## LiAg3Ta12O32 in P222
HSE06 hybrid DFT results
energy of formation: -2.64 eV/atom

## tetragonal FeCrTeO$_{6}$ in P$\bar{4}$2$_{1}$m
r²SCAN+U results
energy of formation: -1.71 eV/atom

## Ti8NiCu3 in P4/mmm, (001) surface
r2SCAN meta-GGA results
surface energy: 1.87 J/m2

## Sc2NiSi3 in Amm2
r2SCAN meta-GGA results
density: 4.01 g/cm³
cohesive energy: 4.85 eV/atom
states at Fermi level: 0.782 per eV per atom

## triclinic Ga$_{2}$Se$_{5}$ in P$\bar{1}$
r²SCAN+rVV10 results
volume: 25.6 Å³/atom

## cubic Ti$_{6}$PtSb in Pm$\bar{3}$
DFT (PBEsol) results
energy of formation: -0.56 eV/atom

## triclinic Li$_{3}$Bi$_{5}$(PO$_{4}$)$_{6}$ in P1
HSE06 hybrid DFT results
computed band gap: 5.65 eV

## hexagonal Ca$_{6}$GaN$_{5}$ in P6$_{3}$/mcm
r²SCAN+rVV10 results
volume: 17.1 Å³/atom

## monoclinic La$_{2}$HgO$_{4}$ in C2/m
HSE06 hybrid DFT results
volume: 17.6 Å³/atom

## (0 1 0)-oriented monoclinic Ga$_{2}$TeSe$_{2}$ surface in Cc
r²SCAN+rVV10 results
semilocal ionisation energy: 5.00 eV
semilocal electron affinity: 4.06 eV

## orthorhombic Fe$_{3}$Al$_{2}$Ge$_{4}$ in Cmcm
r2SCAN meta-GGA results
density: 6.79 g/cm³
cohesive energy: 4.05 eV/atom

## wurtzite AlN in P63mc, (10-10) surface
r2SCAN meta-GGA results
surface energy: 2.42 J/m2

## orthorhombic Cu$_{24}$Al$_{7}$Bi in Imm2
r2SCAN meta-GGA results
volume: 12.5 Å³/atom

## (0 1 0)-oriented orthorhombic Sr$_{2}$SnS$_{4}$ surface in Ama2
r2SCAN meta-GGA results
surface energy: 0.46 J/m2

## chalcopyrite lithium gallium ditelluride
r2SCAN meta-GGA results
volume: 30.1 Å³/atom

## RuSb3 in Im-3
r2SCAN meta-GGA results
remark: the magnetic order is undecided
largest atomic moment: 0.08 μB
magnetisation: 0.02 T
size of the spin polarisation at Fermi level: 3 %
lead of parallel spins over the best other order: 0.0 meV per magnetic atom

## tetragonal Sr$_{2}$Pt$_{4}$As$_{2}$P in I$\bar{4}$m2
r2SCAN meta-GGA results
bulk modulus: 117 GPa

## scheelite-type yttrium vanadate in I4$_{1}$/a, Ca$_\text{Y}$ center
r²SCAN, against HSE06's band edges results
defect's donor level, below the conduction-band bottom: 3.62 eV
defect's acceptor level, above the valence-band top: 0.78 eV
defect's deepest level, from the nearer band edge: 0.78 eV

## Ca35WN12Te18 in P1, (1-20) surface
r²SCAN+rVV10 results
remark: may be polar
surface energy: 0.74 J/m2

## ZrWMo in Imma, (013) surface
r2SCAN meta-GGA results
surface energy: 2.93 J/m2

## Zr2VAl3 in R-3m
r²SCAN-L results
net moment: 0.00 μB/atom

## orthorhombic DyWB$_{4}$ in Pbam
HSE06 hybrid DFT results
volume: 10.5 Å³/atom

## (1 0 0)-oriented tetragonal TiTa$_{2}$B$_{2}$ surface in P4/mbm
r2SCAN meta-GGA results
surface energy: 3.27 J/m2

## (0 1 1)-oriented triclinic Bi$_{8}$CuIn$_{3}$Nb$_{4}$O$_{28}$ surface in P1
r2SCAN meta-GGA results
remark: may be polar
surface energy: 0.71 J/m2